* IrSi3As2 (P1): r2SCAN + spin-orbit coupling energy separation of the spin-split valence bands 38 meV, spin-orbit-induced spin splitting in the conduction band 7 meV, conduction-band spin-splitting constant α 0.27 eV Å
* Rb3VTe2S2 (Fmm2): r2SCAN + spin-orbit coupling energy separation of the spin-split valence bands 15 meV, spin-splitting coefficient α_VB 0.08 eV Å, spin-orbit-induced spin splitting in the conduction band 0.00 meV, conduction-band spin-splitting constant α 0.07 eV Å
* C10H7Br5O (P-1): r2SCAN + spin-orbit coupling energy separation of the spin-split valence bands 0.00 meV, spin-splitting coefficient α_VB 0.00 eV Å, spin-orbit-induced spin splitting in the conduction band 0.00 meV, conduction-band spin-splitting constant α 0.00 eV Å
* C4H16N2O8S2Zn (C2/m): r2SCAN + spin-orbit coupling energy separation of the spin-split valence bands 0.00 meV, spin-splitting coefficient α_VB 0.00 eV Å, spin-orbit-induced spin splitting in the conduction band 0.00 meV, conduction-band spin-splitting constant α 0.00 eV Å
* Rb3Mg2SnCl9 (P-3m1): r2SCAN + spin-orbit coupling energy separation of the spin-split valence bands 0.00 meV, spin-splitting coefficient α_VB 0.00 eV Å, spin-orbit-induced spin splitting in the conduction band 0.00 meV, conduction-band spin-splitting constant α 0.00 eV Å
* CsAgSiAs2 (Cmme): r2SCAN + spin-orbit coupling energy separation of the spin-split valence bands 0.00 meV, spin-splitting coefficient α_VB 0.00 eV Å, spin-orbit-induced spin splitting in the conduction band 0.00 meV, conduction-band spin-splitting constant α 0.00 eV Å
* C5H12ClN (P21/c): r2SCAN + spin-orbit coupling energy separation of the spin-split valence bands 0.00 meV, spin-splitting coefficient α_VB 0.00 eV Å, spin-orbit-induced spin splitting in the conduction band 0.00 meV, conduction-band spin-splitting constant α 0.00 eV Å
* C2H10BGa (P212121): r2SCAN + spin-orbit coupling energy separation of the spin-split valence bands 0.00 meV, spin-orbit-induced spin splitting in the conduction band 15 meV
* KPb2F5 (Cmcm): r2SCAN + spin-orbit coupling energy separation of the spin-split valence bands 0.00 meV, spin-splitting coefficient α_VB 0.00 eV Å, spin-orbit-induced spin splitting in the conduction band 0.00 meV, conduction-band spin-splitting constant α 0.00 eV Å
* Tl2TiSb2Se6 (C2/m): r2SCAN + spin-orbit coupling energy separation of the spin-split valence bands 0.00 meV, spin-splitting coefficient α_VB 0.00 eV Å, spin-orbit-induced spin splitting in the conduction band 0.00 meV, conduction-band spin-splitting constant α 0.00 eV Å
* MgCd3Cl8 (R-3m): r2SCAN + spin-orbit coupling energy separation of the spin-split valence bands 0.00 meV, spin-splitting coefficient α_VB 0.00 eV Å, spin-orbit-induced spin splitting in the conduction band 0.00 meV, conduction-band spin-splitting constant α 0.00 eV Å
* K2AgAcF8 (P-1): r2SCAN + spin-orbit coupling energy separation of the spin-split valence bands 0.00 meV, spin-splitting coefficient α_VB 0.00 eV Å, spin-orbit-induced spin splitting in the conduction band 0.00 meV, conduction-band spin-splitting constant α 0.00 eV Å
* Ra2H2Te (I4/mmm): r2SCAN + spin-orbit coupling energy separation of the spin-split valence bands 0.00 meV, spin-splitting coefficient α_VB 0.00 eV Å, spin-orbit-induced spin splitting in the conduction band 0.00 meV, conduction-band spin-splitting constant α 0.00 eV Å
* C18H16Cl2 (P-1): r2SCAN + spin-orbit coupling energy separation of the spin-split valence bands 0.00 meV, spin-splitting coefficient α_VB 0.00 eV Å, spin-orbit-induced spin splitting in the conduction band 0.00 meV, conduction-band spin-splitting constant α 0.00 eV Å
* C9H11NO5S (P21): r2SCAN + spin-orbit coupling energy separation of the spin-split valence bands 0.00 meV, spin-orbit-induced spin splitting in the conduction band 0.00 meV
* C10H22Cl4Cu2N2 (P21/c): r2SCAN + spin-orbit coupling energy separation of the spin-split valence bands 0.00 meV, spin-splitting coefficient α_VB 0.00 eV Å, spin-orbit-induced spin splitting in the conduction band 0.00 meV, conduction-band spin-splitting constant α 0.00 eV Å
* CeCu2Cl6 (R3): r2SCAN + spin-orbit coupling energy separation of the spin-split valence bands 30 meV, spin-orbit-induced spin splitting in the conduction band 2 meV
* AlSiTe (R-3m): r2SCAN + spin-orbit coupling energy separation of the spin-split valence bands 0.00 meV, spin-splitting coefficient α_VB 0.00 eV Å, spin-orbit-induced spin splitting in the conduction band 0.00 meV, conduction-band spin-splitting constant α 0.00 eV Å
* Mg3HgS4 (Pmn21): r2SCAN + spin-orbit coupling energy separation of the spin-split valence bands 0.00 meV, spin-orbit-induced spin splitting in the conduction band 0.00 meV
* K3(B12H12)I (R-3m): r2SCAN + spin-orbit coupling energy separation of the spin-split valence bands 0.00 meV, spin-splitting coefficient α_VB 0.00 eV Å, spin-orbit-induced spin splitting in the conduction band 0.00 meV, conduction-band spin-splitting constant α 0.00 eV Å
* La2SnCl2 (P-3m1): r2SCAN + spin-orbit coupling energy separation of the spin-split valence bands 0.00 meV, spin-splitting coefficient α_VB 0.00 eV Å, spin-orbit-induced spin splitting in the conduction band 0.00 meV, conduction-band spin-splitting constant α 0.00 eV Å
* CdBe4Te5 (I-4m2): r2SCAN + spin-orbit coupling energy separation of the spin-split valence bands 1 meV, spin-splitting coefficient α_VB 0.12 eV Å, spin-orbit-induced spin splitting in the conduction band 0.00 meV
* Na2BeSiS4 (I-4): r2SCAN + spin-orbit coupling energy separation of the spin-split valence bands 0.00 meV, spin-orbit-induced spin splitting in the conduction band 0.00 meV
* BaCu3GaS4 (P3221): r2SCAN + spin-orbit coupling energy separation of the spin-split valence bands 0.00 meV, spin-splitting coefficient α_VB 0.07 eV Å, spin-orbit-induced spin splitting in the conduction band 0.00 meV
* C20H28N6O6S2 (P-1): r2SCAN + spin-orbit coupling energy separation of the spin-split valence bands 0.00 meV, spin-splitting coefficient α_VB 0.00 eV Å, spin-orbit-induced spin splitting in the conduction band 0.00 meV, conduction-band spin-splitting constant α 0.00 eV Å
* Rb4NaCuO2Se (P4/mmm): r2SCAN + spin-orbit coupling energy separation of the spin-split valence bands 0.00 meV, spin-splitting coefficient α_VB 0.00 eV Å, spin-orbit-induced spin splitting in the conduction band 0.00 meV, conduction-band spin-splitting constant α 0.00 eV Å
* C12H8IN3 (P-1): r2SCAN + spin-orbit coupling energy separation of the spin-split valence bands 0.00 meV, spin-splitting coefficient α_VB 0.00 eV Å, spin-orbit-induced spin splitting in the conduction band 0.00 meV, conduction-band spin-splitting constant α 0.00 eV Å
* Ba2Nb2TeO10 (Pbca): r2SCAN + spin-orbit coupling energy separation of the spin-split valence bands 0.00 meV, spin-splitting coefficient α_VB 0.00 eV Å, spin-orbit-induced spin splitting in the conduction band 0.00 meV, conduction-band spin-splitting constant α 0.00 eV Å
* LuYS3 (Cmcm): r2SCAN + spin-orbit coupling energy separation of the spin-split valence bands 0.00 meV, spin-splitting coefficient α_VB 0.00 eV Å, spin-orbit-induced spin splitting in the conduction band 0.00 meV, conduction-band spin-splitting constant α 0.00 eV Å
* CuAu-ordered CuAlSe2 (P-4m2): r2SCAN + spin-orbit coupling energy separation of the spin-split valence bands 0.00 meV, spin-orbit-induced spin splitting in the conduction band 0.00 meV, conduction-band spin-splitting constant α 0.06 eV Å
* PtSO4 (platinum(II) sulfate) (C2/c): r2SCAN + spin-orbit coupling energy separation of the spin-split valence bands 0.00 meV, spin-splitting coefficient α_VB 0.00 eV Å, spin-orbit-induced spin splitting in the conduction band 0.00 meV, conduction-band spin-splitting constant α 0.00 eV Å
* K4Ru2OF10 (I4/mmm): r2SCAN + spin-orbit coupling energy separation of the spin-split valence bands 0.00 meV, spin-splitting coefficient α_VB 0.00 eV Å, spin-orbit-induced spin splitting in the conduction band 0.00 meV, conduction-band spin-splitting constant α 0.00 eV Å